Simulation summary

formula	space group	system	theory	remark	result
Al2NP	Pmn21	neutral interstitial hydrogen atom (H_i), 32-atom supercell	PBEsol	doubtful: the moment doesn't fit the electron count, so bands are partly filled on this k-mesh	total spin moment per cell 0.555 μ_B; maximum local spin moment 0.067 μ_B
intermetallic La2Au4ZnGa3	P-4m2	lithium substitutional on gallium (Li_Ga) (5-fold site), 1 out of 12	r²SCAN	-	lattice parameter along the a axis 4.480 Å; unit-cell parameter c 10.35 Å; average of the 5 shortest interatomic distances from the doping site 2.596 Å; ΔV_atom/V_atom -0.094 %
intermetallic Au3Ag3Al2	P-62m	(10-10)-oriented surface, 6.3 Å slab	EAM (force field)	-	surface energy σ 1.00 J/m2
ZrSc7Si	Fmm2	-	optB88-vdW	doubtful: it includes the strain energy of another functional's geometry	formation energy referenced to the I4/mmm phases of Sc8Si and Zr8Si -1.138 meV per atom
calcium lanthanum telluride CaLa2Te3	P-3m1	-	PBEsol	-	C33 70.28 GPa; C44 43.87 GPa; Hill-averaged Poisson ratio 0.294; speed of sound (longitudinal, polycrystalline) 3.752 km/s; isotropic aggregate V_S 2.028 km/s; elastic Debye temperature θ_D 212.0 K
ordered MoS0.5Se0.75Te0.75	P1	bromine substitutional on tellurium (Br_Te) (site 3 of 3), 1 out of 6	r2SCAN+D3(BJ)	-	theoretical largest energy gap near the Fermi level 0.539 eV; theoretical electronic gap between occupied and empty levels 0.000 eV
intermetallic Fe2Pt2Ni3	C2/m	(100)-oriented surface, 12.2 Å slab	PBEsol	-	average nearest-neighbor distance ⟨d_NN⟩ 2.499 Å; film thickness t from the outermost nuclear positions 11.22 Å; shortest interatomic distance 2.472 Å
Mo2As2P	Imm2	-	PBEsol	-	ΔH_f -0.33 eV per atom
Fe3Sr3Si2SbO14	P321	-	PBEsol	not the ground state	theoretical largest energy gap near the Fermi level 0.613 eV; theoretical electronic gap between occupied and empty levels 0.613 eV
Ni10Au2InCo3	Pmmm	-	PBEsol	-	average distance from Co to its 12 nearest neighbors 2.541 Å
ordered Ta0.5Nb0.5I3Br	C2	-	r2SCAN+D3(BJ)	doubtful	directional harmonic mean hole mass ⟨1/m_h*⟩⁻¹ 0.751 m_0
La2Pd3InSn4	P-4m2	neutral In-on-Sn antisite (site 1 of 3), 30-atom cell, from the pure elements	r2SCAN+SOC	doubtful: it includes the strain energy of another functional's geometry	defect formation enthalpy ΔH_f -0.05 eV